First-principles data

With GGA-PBEsol, we obtain for a (010) slab of monoclinic platinum germanide Pt₃Ge in C2/m (3.9 Å film) a work function of 5.27 eV.

Calculations on a (110) slab of orthorhombic intermetallic ScVAl₂ in Pmmm (4.6 Å film) with RPBE yield a work function of 3.75 eV.

Calculations on a two-dimensional structure of ZrTiTe₂Se₂ with GGA-PBEsol yield a work function of 5.05 eV.

With r²SCAN, we obtain for a (110) slab of tetragonal intermetallic RuNiAl₂ in P4/mmm (8.4 Å film) a work function of 4.87 eV.